{"compound": "O1 Sc6 Y2", "space_group": "I4/mmm", "method": "r²SCAN", "maximum integrated spin magnetization within an atomic sphere [Bohr magnetons]": 0.28}
{"compound": "HfPtCu4", "space_group": "F-43m", "method": "r²SCAN", "ε′(633 nm)": 13, "ε2 at 633 nm": 11}
{"compound": "C9H9N3O2", "space_group": "P-1", "method": "r²SCAN+rVV10", "hole mass mh at 7 degrees from [110] [m₀]": 8.5, "hole mass mh at 11 degrees from [1−10] [m₀]": 11}
{"compound": "CsNaMg2Bi2", "space_group": "P4mm", "method": "r²SCAN+rVV10 shifted to the HSE06 gap", "ordinary refractive index at 589 nm": 3.71, "refractive index at 589 nm for light polarized along c": 3.74}